Simulation summary

PET-OMat-S (machine-learned potential) gives layered NiLiO2 (R-3m, No. 166) (+0.8% (0001) biaxial strain) an average volume per atom of 8.8 Å³ per atom.

PBEsol gives ordered Ge0.4Si0.6 (C2/m, No. 12) (-2.4% (001) biaxial strain) (remark: doubtful) a strain energy Es of 12.77 meV atom⁻¹.

MACE-MPA-0+D3(BJ) (machine-learned potential) predicts that Pd3Rb2Se4 (Fddd, No. 70) (-1.5% (001) biaxial strain) has an average volume per atom of 25.6 Å³ per atom.

revPBE predicts that C15 Zn2Mg (remark: without LO-TO splitting) has a maximum zone-center phonon frequency (no LO-TO splitting) of 281 cm^-1.

PBEsol gives NbZrHf2O8 (P-4m2, No. 115) (-1% (110) biaxial strain) a strain energy Es of 3.220 meV atom⁻¹ and an average in-plane normal stress (+ tensile, − compressive) of -4.519 GPa.

PBE predicts that MgZnSe2 (P3m1) has an average volume per atom of 25.2 Å³ per atom.

PET-OMat-S (machine-learned potential) gives ordered AlP0.5As0.25Sb0.25 (Pmm2, No. 25) ((010)-plane biaxial strain: -3%, cell clamped out of plane) (remark: without LO-TO splitting) a maximum zone-center phonon frequency (no LO-TO splitting) of 428 cm^-1.

PBEsol predicts that GaMn3 (Pm-3n, No. 223) (remark: not the ground state) has a spin polarization near the Fermi level of 30.64 % and a largest on-site spin moment of 0.352 μ_B. In experiments on GaMn3 (D0_22, I4/mmm), the ordered moment is 3.29 μB (for Mn, 2b site, total magnitude, tilted 21 deg from c-axis, neutron diffraction).

PBEsol gives Cu7Ni (Fm-3m, No. 225) (+2% (001) biaxial strain) a mass density of 9.239 g/cm3, an average nearest-neighbor distance ⟨dNN⟩ of 2.501 Å, a shortest Cu–X distance (X in the first shell) of 2.501 Å, a maximum distance from Cu to its first-shell neighbors of 2.561 Å and a strain perpendicular to the (001) plane of -2.861 %.

PBEsol gives Hg2BaAs2 (I4/mmm, No. 139) an electronic DOS in a window of about ±0.2 eV centered on the Fermi energy of 0.379 states/eV per atom.

LDA gives CoNi3Si8 (P4/mmm) (+2% biaxial strain in the (001) plane) an electronic DOS in a window of about ±0.4 eV centered on the Fermi energy of 0.231 states/eV per atom.

MACE-MPA-0 (machine-learned potential) predicts that LuYAl2O6 (R32) has an average volume per atom of 10.2 Å³ per atom.